Calculated properties

Crystal  Symmetry  Functional  Result
VFe2Co  Fm-3m  r2SCAN  volume 12.1 Å³/atom
EuMn2O3  P-3m1  r²SCAN+U  mean spins with what they induce (Eu) 6.97 μB; mean spins with what they induce (Mn) 4.94 μB
Cs2LiAlSb2  Ibam  HSE06  calculated least direct gap 1.68 eV; calculated band gap with spin-orbit coupling 1.40 eV; calculated least direct gap with spin-orbit coupling 1.48 eV
ZnSc4N2S  P-6m2  r2SCAN  states at the Fermi level 0.50 per eV per atom
Si19Te8  R3c  r2SCAN  mean electron mass 0.28 m_e
attakolite (CaMnAl4SiO3(PO4)3(OH)5)  -  r²SCAN+U  nearest neighbours (H–O) 0.97 Å; nearest neighbours (P–O) 1.52 Å; nearest neighbours (Si–O) 1.63 Å; nearest neighbours (Al–O) 1.82 Å; nearest neighbours (Mn–O) 2.11 Å; nearest neighbours (Ca–O) 2.44 Å
La2O3  R-3c  r2SCAN  electrons per atom (filled shells, La 5d) 1.2; band centre from the valence band top (filled shells, La 5d) -1.75 eV; electrons per atom (filled shells, La 4f) 0.2; band centre from the valence band top (filled shells, La 4f) -0.93 eV; electrons per atom (filled shells, O 2p) 4.8; band centre from the valence band top (filled shells, O 2p) -1.23 eV
Mg13Al14  Im-3m  r2SCAN  reflectance (450 nm) 90 %; reflectance (550 nm) 89 %; reflectance (633 nm) 89 %; reflectance (650 nm) 89 %
ordered Sr0.5Ca0.5Zn  P4/mmm  r2SCAN  interband ε2 (3 eV) 4.3; interband ε2 (5 eV) 3.7
FeTeS  Pmn21  r2SCAN  electron mass (along a) 0.58 m_e; electron mass (along c) 0.70 m_e; electron mass (along b) 1.7 m_e
YCoSn3  Cmmm  r2SCAN  mean Bader charge (Y) 1.66 e; mean Bader charge (Co) -0.68 e; mean Bader charge (Sn) -0.32 e
Sn6Te5Se  C2/m  HSE06  calculated band gap with spin-orbit coupling 0.00 eV